DFT results

AlBa2Co2F11 in P3_2, No. 145 by r2SCAN+U -> n-type DOS effective mass 29 m0, effective density of states in the conduction band at 300 K 3.9e+21 per cm³, energy difference from the first conduction band to the next with the same spin 0.01 eV, absolute energy difference between the majority- and minority-spin conduction band edges 0.00 eV, valence-band density-of-states effective mass 25 m0, NV (300 K) 3.1e+21 per cm³
BiCa2O6Tm in R3, No. 146 by r2SCAN -> n-type DOS effective mass 0.63 m0, effective density of states in the conduction band at 300 K 1.3e+19 per cm³, energy separation to the next conduction band 3.72 eV, hole effective mass 5.9 m0, valence-band density-of-states effective mass 12 m0, NV (300 K) 9.9e+20 per cm³